According to PBEsol+DMFT, FeIrMnAl (space group F$\bar{4}$3m) has a computed band gap E$_{g}$ of 0.00 eV.
According to DD-r2SCANH, As substituting for C in HgCN2 (space group P21/c) (1 in 8) (remark: doubtful) has a computed maximum gap around the Fermi energy of 1.960 eV.
According to r²SCAN, a neutral missing titanium atom (v$_{\mathrm{Ti}}$) (site 1 of 2) in Nb$_{2}$Ti$_{3}$C$_{5}$ (space group R$\bar{3}$m) (40-atom supercell) (remark: doubtful: the cell's symmetry or starting geometry may have kept it from a lower structure) has an average outward breathing displacement of the defect's nearest neighbours of 0.068 Å and a greatest distance moved by any host atom of 0.074 Å.
At the r2SCAN+D3(BJ) level, a nanosheet of ordered ScSBr$_{0.5}$I$_{0.5}$ (space group Pmm2) (2-layer) (remark: doubtful) shows an ionization potential of 6.38 eV.
According to LDA, Zn substituting for Ir in Y3Ir2AgIn3 (space group P31m) (1 in 6) (remark: doubtful: it includes the strain energy of another functional's geometry) has a ΔE$_{sub}$ of 0.36 eV.
According to r²SCAN, Sc6RhAs2 (space group P-62m) has a density of states within about 0.2 eV of the Fermi energy of 1.274 states/eV per atom.
According to optB86b-vdW, SrMg$_{4}$Ge$_{3}$ (space group P4/mmm) has a computed band gap E$_{g}$ of 0.00 eV.
According to r2SCAN+D3(BJ)-ATM, a neutral Sc vacancy (next to 2 O, 1 P and 3 S) in Sc6P2S3O (space group P-1) (36-atom cell) has a density of states within about 0.4 eV of the Fermi energy of 0.344 states/eV per atom.
At the MACE-MPA-0 (machine-learned potential) level, NiRhF$_{6}$ (space group P312) shows a C$_{44}$ of 46.44 GPa, a Poisson's ratio ν$_{H}$ in the Hill approximation of 0.208, a polycrystalline longitudinal elastic wave velocity v$_{l}$ of 4.639 km/s, a speed of sound (shear waves, polycrystal) of 2.818 km/s and a Θ$_{D}$ (elastic) of 404.4 K.
According to r2SCAN+SOC, Sc$_{3}$TiIr$_{4}$ (110) (space group P4/mmm) (8.7 Å thin film) has a computed band gap E$_{g}$ of 0.00 eV.
At the SevenNet-l3i5 (machine-learned potential) level, In$_{2}$BSb$_{3}$ (space group I$\bar{4}$m2) (remark: without LO-TO splitting) shows a highest Γ-point phonon frequency of 436 1/cm.
According to r²SCAN, tin incorporated on the arsenic sublattice (Sn$_{\mathrm{As}}$) (4-fold site) in Ba$_{3}$PAs (space group Cmmm) (on 1 of 6 sublattice sites) has a M$_{tot}$ per cell of 1 Bohr magnetons and a highest spin moment of any atom of 0.455 Bohr magnetons.
According to HISS, the (0001) surface of Ba3RuN3 (space group P63/m) (5.5 Å film) has a work function of 2.30 eV.
According to LDA, a neutral In interstitial in Co3In2O8 (space group C2/m) (26-atom cell) (remark: doubtful: a label or description may not fit the structure that was computed) has a density of states within about 0.4 eV of the Fermi energy of 0.599 states/eV per atom, a spin polarization P close to the Fermi level of -15.18 %, a M$_{tot}$ per cell of 2.305 Bohr magnetons and a highest spin moment of any atom of 0.990 Bohr magnetons.
At the HSE03 level, Y$_{2}$ScAlO$_{6}$ (space group R$\bar{3}$) shows a computed E$_{g}$^dir of 5.799 eV.
According to GGA-PBEsol, Sr$_{3}$Au$_{4}$Al$_{2}$ (space group C2/m) has an incompressibility of 56 GPa.